Simulation summary

formula & system & theory & remark & net Bader charge of the carbon atom in the ground state [e] & Bader charge on core-ionised C, counting the hole's positive charge [e] & adsorbate's uptake of Bader electrons in response to core ionisation (overstates the charge transfer) & spread of the C 1s initial-state shifts across like atoms (highest minus lowest) [eV] \\
\hline
silanol-terminated SiO2 (α-cristobalite, (101) face) with 4.9 single ≡Si–OH sites per nm² & C atom (in C2H8GaHfO3; bonded to 3 H and Ga; one of 2 alike) of the adsorbed product of the step Hf-O-H* + GaMe3 → Hf-O-GaMe2* + CH4 (earlier: HfCl4 binds at O-H and loses Cl as HCl, then H2O replaces the grafted group's Cl with OH, releasing HCl (three times)), at a coverage of 0.61/nm² & r2SCAN on r2SCAN+rVV10 geometries & the product may have lower forms & -0.41 & -1.19 & 0.07 & 0.17 \\